Compound, Space group, Case, Theory, Remark, Net spin moment of the cell [μB], Largest spin moment on one atom [μB]
InAl5P6, "P3m1, trigonal", "neutral P vacancy defect (site 5 of 6), supercell of 48 atoms", PBE+D3(BJ), "doubtful: the moment doesn't fit the electron count, so bands are partly filled on this k-mesh", 0.777, 0.144